Simulation summary

rutile TiO2 (P42/mnm), Re on Ti's site, charge 0, spin 3/2, about D2h symmetry, nucleus: Ti with 6 O at 1.92 to 2.00 Å, 2.99 Å from the atom with the most spin, mean of 2 alike by r2SCAN on HSE06 geometries (remark: hardly checked against measurements for such a metal; the orbital term is left out, and may be large; in a test radical the isotropic part was over 25% off the all-electron value) -> ⁴⁷Ti anisotropic hyperfine coupling b (A∥ = a + 2b) 0.05 MHz